Calculations on Mg3Ga2P4 (C2/c) with DFT-HSE06 yield a calculated Eg^dir of 1.34 eV.